Ag6Zn (space group #12); PBEsol (remark: without LO-TO splitting); highest phonon wavenumber at q = 0 (without LO–TO splitting) 170 cm^-1
ZrCoSi2 (space group R-3m); PBEsol (remark: without LO-TO splitting); highest phonon wavenumber at q = 0 (without LO–TO splitting) 404 cm^-1